Calculated properties

1. substitutional B on Si sites at the (011) twin boundary of MnP-type NiSi, area per solute atom of 0.66 nm²: PBEsol (remark: not checked against measurements) segregation energy from a substitutional site in bulk NiSi (negative if bound) (most stable site) -0.20 eV
2. S substituting for Ni at the coincidence interface of Pnma NiSi(010) with Ta-terminated WC-type TaN(0001), substitutional solute on the Ni sublattice at 0.5 Å from the interfacial plane, 1.42 nm² per solute, 5:19 supercell matching, rotation 7.4°, in-plane strain in TaN of 3.5% and -3%: r2SCAN (remark: not checked against measurements; an idealized interface, with no sites tried inside the TaN; the solute relaxes over 1 Å off that site) segregation energy from a substitutional site in bulk NiSi (negative if bound) -2.22 eV